Computed values

With HSE06 hybrid DFT, we obtain for Ba2LiScO4 [P4/mmm] (biaxial ε_∥ = +1%, (001) plane) a theoretical band gap of 3.08 eV. Calculations on a sheet of SnSc2Se4 with HSE06 hybrid DFT yield a theoretical band gap of 0.81 eV. Calculations on Ag3Fe [Fm-3m] with BLYP yield a theoretical band gap of 0.00 eV. Calculations on germanium disulfide [Ibam] (keeping the SiS2 lattice) with PBEsol0 yield a theoretical band gap of 3.38 eV. Measurements on unstrained GeS2 (phase not stated) find a band gap of 3.4 eV. Calculations on cubic potassium cadmium fluoride (under an applied pressure of 1.5 GPa) with rSCAN yield a theoretical band gap of 3.78 eV. Calculations on InS [Fm-3m] (on the lattice of GdS) with DFT (PBEsol) yield a theoretical band gap of 0.00 eV. When unstrained InS (β, orthorhombic, Pnnm) is measured, the band gap is 2.07 eV (indirect). Calculations on NbSnS2Se2 [P2/m] with PBE+D3(BJ) yield a theoretical band gap of 0.00 eV. Calculations on GaAl2As3 [P3m1] with PBE0@PBE yield a theoretical band gap of 2.60 eV.